Simulation summary

When the reaction MoO2Cl2 → MoO2Cl(H)* + Cl* (addition of the surface's O-H to its oxo ligand, with what it took from the surface in brackets, in which further bonds part too) on aminated (001) facet of monoclinic HfO$_{2}$ with bridge sites occupied by NH$_{2}$ at 3.8 groups/nm² and OH at 3.8 groups/nm² (1.06 nm² cell) is calculated with ωB97M-V//r2SCAN+rVV10 (remark: r2SCAN+rVV10 missed its lab check on barriers; a lower path may exist; the saddle may be that of another motion; the slab has a lower form), the reaction barrier from the adsorbed state is 1.33 eV and the E$_{TS}$ relative to the separated reactants is -0.67 eV.